DFT results

formula  symmetry  system  method  remark  result
4H-SiC  -  N_i–C_i pair, most favourable atomic arrangement for each defect charge  r2SCAN  not checked against measurements  relaxation volume of the defect with charge +1, electron chemical potential at the VBM 18.9 Å³; ΔV_rel (q = +1, EF = EC) 19.3 Å³; linear strain dependence of the formation energy under in-plane biaxial tension on (001), defect charge +1, Fermi level pinned at the valence band edge -742 meV/%; minimum ∂E_form/∂ε over orientations, uniaxial tension along [100] with lateral relaxation, charge state +1, Fermi level at Ev -441 meV/%; strain coefficient of the formation energy (tension positive) for uniaxial loading along [100] with free lateral relaxation, most positive over orientations, charge +1, Fermi level at EV -9 meV/%
ordered Hf0.5Zr0.5O2  Pc  H_i–Y_Hf pair, ordered phase of the alloy, minimum-energy defect configuration at each q  DD-r2SCAN  not checked against measurements  relaxation volume of the defect with charge 0 8.0 Å³; rate of change of formation energy with (001) in-plane biaxial tensile strain at charge 0 -146 meV/%; strain derivative of the defect formation energy under uniaxial tension along [100], charge state 0 -43 meV/%
bixbyite In2O3  Ia-3  O_i–Ga_In pair, most favourable atomic arrangement for each defect charge  DD-r2SCAN  not checked against measurements  relaxation volume of the defect with charge +2, electron chemical potential at the VBM 5.9 Å³; ΔV_rel (q = +2, EF = EC) 17.3 Å³; lower bound over defect orientations of the formation energy change per unit tensile biaxial strain in the (001) plane, charge +2, Fermi level at VBM -142 meV/%; maximum dE_f/dε over defect orientations for biaxial tensile strain in the (001) plane, q = +2, EF at the VBM 71 meV/%; minimum ∂E_form/∂ε over orientations, uniaxial tension along [110] with lateral relaxation, charge state +2, Fermi level at Ev -73 meV/%; strain coefficient of the formation energy (tension positive) for uniaxial loading along [110] with free lateral relaxation, most positive over orientations, charge +2, Fermi level at EV 45 meV/%
ZnSe  -  Ti_Zn, most favourable atomic arrangement for each defect charge  r2SCAN  not checked against measurements  relaxation volume of the defect with charge +1, electron chemical potential at the VBM 9.7 Å³; ΔV_rel (q = +1, EF = EC) 20.2 Å³; lower bound over defect orientations of the formation energy change per unit tensile biaxial strain in the (001) plane, charge +1, Fermi level at VBM -39 meV/%; maximum dE_f/dε over defect orientations for biaxial tensile strain in the (001) plane, q = +1, EF at the VBM -20 meV/%; minimum ∂E_form/∂ε over orientations, uniaxial tension along [110] with lateral relaxation, charge state +1, Fermi level at Ev -20 meV/%; strain coefficient of the formation energy (tension positive) for uniaxial loading along [110] with free lateral relaxation, most positive over orientations, charge +1, Fermi level at EV -10 meV/%
zircon-type HfSiO4  -  H_i–Y_Hf pair, most favourable atomic arrangement for each defect charge  DD-r2SCAN  not checked against measurements  relaxation volume of the defect with charge 0 9.6 Å³; rate of change of formation energy with (001) in-plane biaxial tensile strain at charge 0 -203 meV/%; rate of change of the formation energy with uniaxial-stress tensile strain along [100], q = 0, lowest value over orientations -119 meV/%; maximum ∂E_form/∂ε over orientations, uniaxial tension along [100] with lateral relaxation, charge state 0 -74 meV/%
sapphire (Al2O3)  -  Os_Al, most favourable atomic arrangement for each defect charge  DD-r2SCAN  not checked against measurements  relaxation volume of the defect with charge -1, electron chemical potential at the VBM 9.1 Å³; ΔV_rel (q = -1, EF = EC) 1.0 Å³; linear strain dependence of the formation energy under in-plane biaxial tension on (001), defect charge -1, Fermi level pinned at the valence band edge -330 meV/%; dE_f/dε (uniaxial stress ∥ [100], tensile ε > 0, q = -1, EF = E_VBM) -116 meV/%
AlN  -  V_N–S_N pair, most favourable atomic arrangement for each defect charge  HSE06  not checked against measurements  relaxation volume of the defect with charge +1, electron chemical potential at the VBM 11.9 Å³; ΔV_rel (q = +1, EF = EC) 18.9 Å³; linear strain dependence of the formation energy under in-plane biaxial tension on (001), defect charge +1, Fermi level pinned at the valence band edge -117 meV/%; minimum ∂E_form/∂ε over orientations, uniaxial tension along [100] with lateral relaxation, charge state +1, Fermi level at Ev -80 meV/%; strain coefficient of the formation energy (tension positive) for uniaxial loading along [100] with free lateral relaxation, most positive over orientations, charge +1, Fermi level at EV -4 meV/%
GaN  -  Be_i–Be_Ga pair, most favourable atomic arrangement for each defect charge  HSE06  not checked against measurements  relaxation volume of the defect with charge +1, electron chemical potential at the VBM -1.8 Å³; ΔV_rel (q = +1, EF = EC) 4.3 Å³; linear strain dependence of the formation energy under in-plane biaxial tension on (001), defect charge +1, Fermi level pinned at the valence band edge 20 meV/%; minimum ∂E_form/∂ε over orientations, uniaxial tension along [100] with lateral relaxation, charge state +1, Fermi level at Ev -6 meV/%; strain coefficient of the formation energy (tension positive) for uniaxial loading along [100] with free lateral relaxation, most positive over orientations, charge +1, Fermi level at EV 32 meV/%
monoclinic ZrO2  P2_1/c  V_O–Ga_Zr pair, most favourable atomic arrangement for each defect charge  r2SCAN  not checked against measurements  relaxation volume of the defect with charge +2, electron chemical potential at the VBM -4.2 Å³; ΔV_rel (q = +2, EF = EC) -4.0 Å³
C-type Y2O3  -  Si_Y–Ge_Y pair, most favourable atomic arrangement for each defect charge  DD-r2SCAN  not checked against measurements  relaxation volume of the defect with charge 0 -9.1 Å³; lowest (most negative or least positive) strain derivative of the formation energy among defect orientations, (001) biaxial tension, q = 0 35 meV/%; largest (most positive or least negative) strain derivative of the formation energy among defect orientations, (001) biaxial tension, q = 0 119 meV/%; rate of change of the formation energy with uniaxial-stress tensile strain along [110], q = 0, lowest value over orientations 2 meV/%; maximum ∂E_form/∂ε over orientations, uniaxial tension along [110] with lateral relaxation, charge state 0 76 meV/%
beta-Si3N4  P63/m  Mg on Si's site next to Mg on Si's site, in its lowest form at each charge  HSE06  the pair may not be bound; not checked against measurements  relaxation volume of the defect with charge -3, electron chemical potential at the VBM 20.2 Å³; ΔV_rel (q = -3, EF = EC) 13.5 Å³